Simulation summary

ordered Ba$_{0.75}$Ca$_{0.25}$S in P4/mmm by hybrid DFT (HSE06) -> theoretical energy gap 3.07 eV
TaMnIr$_{2}$ in P4/mmm, parallel spin configuration by OFR2 -> theoretical energy gap 0.00 eV
NiCu in Pm-3m by HSEsol -> theoretical energy gap 0.00 eV
Ti$_{4}$PbC$_{2}$Se in P-6m2 by optB86b-vdW -> theoretical energy gap 0.00 eV
C4H12F4O2Se2Sn2 in P-1, at 1.5 GPa by r2SCAN+D3(BJ) -> theoretical energy gap 3.91 eV
Nb3Ru6AlNi2 in Immm, on the lattice of Nb3Ru6Ti2Al by hybrid DFT (HSE06) -> theoretical energy gap 0.00 eV
C8H7SbS2 in P21 by HSE06+D3 -> theoretical energy gap 1.64 eV
VWCN in P3m1, on the lattice of NbWCN by revTPSS -> theoretical energy gap 0.00 eV
Zn2SeTe in R3m, R3m order with 38% unlike pairs by hybrid DFT (HSE06) -> theoretical energy gap 1.47 eV; vs measured: ZnSe0.5Te0.5 (alloy, F-43m): band gap = 2.12 eV
La$_{4}$PtO$_{8}$ in Cmmm, lattice fixed to that of La$_{4}$NiO$_{8}$ by DD-r2SCANH -> theoretical energy gap 3.43 eV
CdHgZnTe3 in P3m1 by WC (remark: doubtful: the gap is so narrow that the bands may be crossed or inverted) -> theoretical energy gap 0.09 eV
Sn3S5Te in P3m1 by r2SCAN+D3(BJ) -> theoretical energy gap 0.00 eV
In$_{5}$AlP$_{6}$ in Pm, +2.25% biaxial (010) strain at constant perpendicular cell length by PBE0-1/3 -> theoretical energy gap 2.49 eV
NaCuH$_{2}$S$_{2}$ in Pm by DFT (PBEsol) -> theoretical energy gap 1.50 eV
Ca$_{3}$Ag$_{2}$Sn in P4/mmm, lattice fixed to that of Ca$_{3}$Ag$_{2}$Ga by hybrid DFT (HSE06) -> theoretical energy gap 0.00 eV
Ag$_{2}$SrO$_{2}$ in P-3m1 by WC -> theoretical energy gap 0.00 eV